Simulation summary

GGA-PBEsol run on Al5Co3Ru2 (P4/mmm, tetragonal), Al(Co)⁰ (8-fold site), 40-atom supercell finished: density of states within about 0.4 eV of the Fermi level = 0.474 states/eV per atom, spin polarisation near the Fermi level = 0.73 %, net spin moment of the cell = 0.447 μB, largest spin moment on one atom = 0.238 μB
r2SCAN+SOC run on Sr3Zn3Ga (P-1) finished: density of states within about 0.4 eV of the Fermi level = 0.624 states/eV per atom
r²SCAN run on Ru3Si2W(110) slab (P4/mmm, tetragonal), thickness t = 8.1 Å finished: mean distance to the nearest neighbour = 2.487 Å, distance between the film's outermost nuclei = 6.293 Å, shortest distance between two atoms = 2.431 Å
HSE06 run on BeO (P4_2/mnm, tetragonal), H(O), substituted fraction x = 1/32 finished: calculated widest gap near the Fermi level = 5.696 eV, calculated gap between filled and empty levels = 2.531 eV, net spin moment of the cell = 1 μB, largest spin moment on one atom = 0.153 μB; vs lab value: undoped BeO (P63mc): band gap 10.6 eV